DFT results

According to r2SCAN-D4//ωB97X-D3(BJ), gas-phase ligand exchange between YCl3 and Al(N(CH3)2)3 to form Y(N(CH3)2)Cl2 and Al(N(CH3)2)2Cl (remark: not checked against measurements) has a ΔHr(T = 298 K) of 23.1 kJ/mol.